crystal & system & functional & result \\
\hline
Ru(0001)-supported Pt3 cluster & most stable three-dimensional or standing geometry & r2SCAN+rVV10 & minimum Pt-Pt interatomic distance in the cluster 2.48 Å; nearest-neighbour distance to surface Ru 2.50 Å; net Bader charge of the cluster -0.76 e; net Hirshfeld spin moment of the cluster 0.0 μB; adhesion energy of the cluster to the support, without cluster relaxation energy (positive = attractive) 8.64 eV \\
5-atom platinum nucleus on the clean TiN(100) surface & most stable flat-lying geometry & r2SCAN+rVV10 & minimum Pt-Pt interatomic distance in the cluster 2.58 Å; nearest-neighbour distance to surface Ti 2.42 Å; net Bader charge of the cluster -2.47 e; net Hirshfeld spin moment of the cluster 0.0 μB; adhesion energy of the cluster to the support, without cluster relaxation energy (positive = attractive) 11.10 eV \\